DFT results

1. low quartz (silica), C_i center, charge -1, spin 1/2, about C1 symmetry, nucleus: O with 2 Si at 1.62 to 1.63 Å, 2.76 Å from the atom with the most spin: HSE06 isotropic ¹⁷O hyperfine constant A_iso -4.43 MHz, b(¹⁷O) in A∥ = a + 2b -2.19 MHz, C_Q(¹⁷O) -5.07 MHz, EFG asymmetry parameter η 0.29, net spin within the atom's Voronoi cell 0.013 electrons, site-projected net spin of s character (PAW sphere) 0.001 electrons
2. reaction 1/2 [RhCl(CO)2]2(g) + 1/2 H2(g) → Rh(s) + 2 CO(g) + HCl(g): rev-vdW-DF2 (remark: this method missed its lab check, putting depositions too far uphill) reaction energy (electronic) 1.59 eV, Δ_rG at 200 °C, p_i = 1 bar for every gas 0.13 eV, Δ_rG at 300 °C, p_i = 1 bar for every gas -0.15 eV, Δ_rG at 400 °C, p_i = 1 bar for every gas -0.43 eV
3. amorphous HfO2 with 6.7 OH per nm², reaction [C5H7O2]* + Hf(NEtMe)4 → NEtMe* + [C5H7O2]Hf(NEtMe)3* (Hf(NEtMe)4 = tetrakis(ethylmethylamido)hafnium) at a full inhibitor layer of acetylacetone (enol) (bound by Hacac + OH* → C5H7O2* + H2O; 3.3 per nm²), less one molecule per cell,, 1.19 nm² cell: optB88-vdW//r2SCAN+rVV10 (remark: not checked against measurements; from a constrained structure, not a true saddle; one patch of a glass that a learned potential made) TS energy relative to separated reactants 1.03 eV
4. a-Al2O3 with an OH site density of 7.2 sites/nm², inhibitor layer of CF3C2H4SH (bound by CF3C2H4SH + OH* → C3H4SF3* + H2O), slab cell with a surface area of 1.11 nm²: ωB97M-V//r2SCAN+rVV10 (remark: r2SCAN+rVV10 missed its lab check on layers' densities and losses; one patch of a glass that a learned potential made; the full layer is unfavourable at 200 °C and 100 Pa; the slab has a lower form) reaction energy per molecule for raising the grafting density from 1.8 to 2.7 nm⁻² 0.17 eV, reaction energy per molecule for raising the grafting density from 2.7 to 3.6 nm⁻² 0.42 eV
5. gaseous Sn(OH)4⁻, doublet, anion of: tetrahydroxotin: ωB97X-D3(BJ) net atomic charge of tin in the Hirshfeld scheme 0.39 e, least positive Hirshfeld partial charge on a hydroxide ligand -0.36 e, maximum Hirshfeld group charge q(OH) of an individual hydroxo ligand -0.34 e, Hirshfeld atomic spin population of tin 0.59, lowest Hirshfeld spin population among the hydroxide ligands 0.04, maximum Hirshfeld spin population on a single hydroxo ligand 0.16
6. YAG (YAG) (Ia-3d), Cl_i center, at the chemical-potential limit giving the lowest formation energy, Δμ(Cl) = -1.2 eV (elemental reference): r2SCAN with HSE06 band edges + a polaron self-interaction correction (remark: a lower state may be missing; not checked against measurements) E_f(q = 0, E_F = E_VBM) 6.63 eV
7. gaseous TiCl4(CO)⁻, doublet, anion of: carbonyltetrachlorotitanium: ωB97X-D3(BJ) largest chlorine–titanium–chlorine bond angle 121 °
8. CHCHCHCCCHO* + O* → CHCHCHCCCO* + OH* on Ru(10-11): harmonic transition-state theory on r2SCAN+rVV10//rev-vdW-DF2 (remark: the same calculation in rev-vdW-DF2 missed its lab check on barriers) log10 of the forward rate constant in s⁻¹ at 200 °C, per site at unit coverages -6.3, log10 of the forward rate constant in s⁻¹ at 300 °C, per site at unit coverages -2.9, log10 of the forward rate constant in s⁻¹ at 400 °C, per site at unit coverages -0.5, log10 of the reverse rate coefficient in s⁻¹ per surface site at 300 °C, for unit coverages of the reacting species 1.2
9. amorphous Ta2O5 with 4.7 OH per nm², inhibitor layer of trimethoxy(propyl)silane (bound by Si(nPr)(OMe)3 + H* → SiC5H13O2* + CH4O), 1.27 nm² cell: HSE06-D3(BJ)//r2SCAN+rVV10 (remark: r2SCAN+rVV10 missed its lab check on layers' densities and losses; one patch of a glass that a learned potential made; the slab has a lower form) reaction energy per molecule for raising the grafting density from 0 to 0.8 nm⁻² -1.56 eV, reaction energy per molecule for raising the grafting density from 0.8 to 1.6 nm⁻² -1.15 eV, reaction energy per molecule for raising the grafting density from 1.6 to 2.4 nm⁻² -0.80 eV
10. H-capped Si(111) (one H per first-layer Si) functionalized with 5.2 Cl per nm² by displacement of H, recoil ejection of SiCl from the surface, SiCl group with 3 Si–Si bonds to the solid and its Si at 2.07 Å below the outermost atom, launched as a whole along the outward normal, 1.15 nm² surface cell, T = 0 K: r²SCAN (remark: Bader's method divides the host's own bonds unreliably) net atomic charge from Bader analysis of the Si atom about to be kicked 0.50 e, average Bader charge on the bonded Si neighbours prior to recoil 0.06 e
11. β-LiPb: HSE06 (remark: not checked against measurements; the lattice has imaginary phonons at 295 K in one or more functionals) resistivity–mean free path product, constant-λ approximation 8.40 ×10⁻¹⁶ Ω m²
12. near-interfacial V_O with a neighboring 2 O → 2 N substitution in the a-SiO2/a-InGaZnO4 stack (model 2), d_int = 0.4 Å (in a-SiO2, from interface #1): r²SCAN (remark: one site in one model; a nearby site is lower; a lower state of another sort isn't counted; includes a wider rearrangement of the stack; the same calculation in HSE06 missed its lab check) Fermi level above the amorphous InGaZnO4 VBM at which charge states +1 and 0 have equal formation energy 0.25 eV
13. IrAl (Pm-3m), free-standing [100] NW (diameter 1.47 nm), Al19Ir19 per period, 38 atoms in total: PBEsol on rescaled r2SCAN geometries density of states at the Fermi level 0.363 states/(eV atom)
14. the gas-phase dissociation Co(CO)(NO)(PF3) → Co(NO)(PF3) + CO: PBE0-D3(BJ)//ωB97X-D3(BJ) (remark: not checked against measurements) D_0 1.59 eV
15. amorphous InGaZnO4 of low density (5.53 g/cm³), O atom (bonded to 3 Ga; 2.98 Å from the defect) at an O vacancy (charge 0; the missing O was bonded to 1 In, 1 Ga and 2 Zn; nearest metals Ga at 1.6 Å, Zn at 1.8 Å, In at 2.2 Å, Zn at 2.6 Å and Ga at 3.5 Å): r²SCAN (remark: such values missed their lab check; a learned potential made the glass) oxygen-17 quadrupolar coupling C_Q 5.22 MHz, EFG asymmetry parameter η 0.28
16. Sb on Mo's site in free-standing monolayer 2H-MoSe2: HSE06 (remark: not checked against measurements) formation energy when neutral (from solid Sb and bcc Mo) 5.12 eV